DFT results

r2SCAN with semicore states predicts that an O atom (bonded to 2 Ga and 1 Zn at 1.86 to 2.10 Å) in amorphous InGaZnO4 generated with a cooling rate of 270 K/ps (defect-free quenched configuration #8) (remark: such values missed their lab check; a learned potential made the glass; the sign means little, as η is near 1) has a ¹⁷O quadrupolar coupling constant C_Q of 2.63 MHz.
r2SCAN with semicore states gives an O atom (bonded to 3 In and 1 Ga at 1.94 to 2.42 Å) in amorphous In-Ga oxide (In:Ga = 2:1) (defect-free, quenched sample 2) (remark: such values missed their lab check; a learned potential made the glass) a ¹⁷O quadrupolar coupling constant C_Q of -1.28 MHz.